Calculated properties

Rb2MnCrS4 [Fddd] by r2SCAN+rVV10 shifted to the HSE06 gap → refractive index at long wavelengths 2.15, electronic permittivity 4.64, refractive index at 589 nm 2.38, birefringence at long wavelengths 0.245, birefringence at 589 nm 0.399, onset of direct absorption at 1 per μm 2.34 eV
NaSeO₂Br [No. 11] by r2SCAN shifted to the HSE06 gap → refractive index at long wavelengths 2.05, electronic permittivity 4.20, refractive index at 589 nm 2.15, birefringence at long wavelengths 0.358, birefringence at 589 nm 0.462, Abbe number 12